First-principles data

Calculations on ordered Hf0.5Ti0.5O2 (Pmn21, No. 31) (P = 20 GPa) with optB88-vdW yield an electron effective mass of 1.46 electron masses. Calculations on BaHfTi2O7 (Imma) (at 16 GPa) with r²SCAN (remark: doubtful: the result may have an error that comes from the set-up or the analysis) yield an electron effective mass of 0.91 electron masses. Calculations on CrTaO4 (Pmn21) with r²SCAN (remark: doubtful) yield an electron effective mass of 2.07 electron masses. Calculations on GaAlAs2 (P3m1) (+2.4% biaxial strain in the (0001) plane) with revPBE+SOC yield an electron effective mass of 0.13 electron masses. Calculations on MgZn2O3 (Cm, No. 8) with GGA-PBE yield an electron effective mass of 0.22 electron masses. With DFT-LDA, we obtain for Ge3Si3N8 (P-6) an electron effective mass of 0.37 electron masses. Calculations on Pb2HfTiO6 (P4mm) with r²SCAN (remark: doubtful) yield an electron effective mass of 1.03 electron masses. Calculations on rhombohedral BFO (P = 10 GPa) with PBEsol+U yield an electron effective mass of 1.31 electron masses. With rev-vdW-DF2, we obtain for arsenic(III) iodide (R-3, No. 148) (uniaxially strained by +0.8% along [1-100]) an electron effective mass of 0.47 electron masses. With RPBE, we obtain for ZrSn3C4 (P-43m) (+0.5% uniaxial strain along [001]) an electron effective mass of 0.39 electron masses. With GGA-PBE, we obtain for Hf3Zr3N4O6 (Cm, No. 8) an electron effective mass of 1.05 electron masses. Calculations on Mg2SnSiO6 (R3, No. 146) (uniaxially strained by +3% along [0001]) with GGA-PBEsol yield an electron effective mass of 0.36 electron masses. With r2SCAN+D3(BJ), we obtain for AlB3N4 (Imm2, No. 44) (P = 3 GPa) an electron effective mass of 0.56 electron masses. Calculations on clinoenstatite-type magnesium metagermanate (+3.6% [001] uniaxial strain, lateral dimensions fixed) with GGA-PBEsol yield an electron effective mass of 0.34 electron masses. Calculations on aluminum orthovanadate (P-421m, No. 113) with GGA-PBE yield an electron effective mass of 1.66 electron masses. With optB88-vdW, we obtain for ZrPtSe4 (P2/m, No. 10) (remark: doubtful: the gap is so narrow that the bands may be inverted) an electron effective mass of 0.53 electron masses. With GGA-PBE, we obtain for NaZnHBr2 (Pmmm, No. 47) (P = 15 GPa) an electron effective mass of 0.59 electron masses. Calculations on cubic Li3Bi (Fm-3m) (-2.25% uniaxial strain along [111]) with LDA (VWN) yield an electron effective mass of 0.36 electron masses. Calculations on thortveitite-type In2Ge2O7 (C2/m) (+2% uniaxial strain along [010]) with TPSS yield an electron effective mass of 0.24 electron masses. Calculations on Cs6AuCuO2 (P-6m2, No. 187) with GGA-PBEsol yield an electron effective mass of 0.49 electron masses. Calculations on LaBiAl2O6 (R32, No. 155) with r2SCAN+D3(BJ)-ATM yield an electron effective mass of 0.33 electron masses. Calculations on InAl3P2As2 (Pmm2, No. 25) with GLLB-SC yield an electron effective mass of 0.31 electron masses. With WC, we obtain for NaAuBr2 (R-3m) (at 2 GPa) an electron effective mass of 0.23 electron masses. Calculations on ordered Ga0.25Al0.75N (P-43m, No. 215) with WC yield an electron effective mass of 0.46 electron masses. Calculations on K2N2O3S3 (Pm) with revPBE yield an electron effective mass of 1.36 electron masses. Calculations on KLi6BiO6 (R-3m, No. 166) with GGA-PBE yield an electron effective mass of 0.50 electron masses. With PBE+D3, we obtain for potassium disilicate (I41/a, No. 88) ((110) biaxial strain, ε = -1%) an electron effective mass of 0.51 electron masses. With GGA-PBEsol, we obtain for a free-standing 2D crystal of VReSe4 (in the VReS4 lattice) an electron effective mass of 0.46 electron masses. Calculations on a free-standing 2D crystal of zirconium nitride bromide (biaxially strained in plane by +1%) with GGA-PBEsol yield an electron effective mass of 0.60 electron masses. Calculations on ZrTiO4 (I-4m2) (-1.5% uniaxial strain along [001]) with GGA-PBE yield an electron effective mass of 0.76 electron masses. With r²SCAN, we obtain for Li2La2Ti3O10 (I4/mmm, No. 139) an electron effective mass of 0.62 electron masses. With non-SCC DFTB+LJ (tight binding), we obtain for a free-standing 2D crystal of molybdenum(IV) sulfide (uniaxial ε = +0.5% along the shortest lattice translation) an electron effective mass of 0.59 electron masses.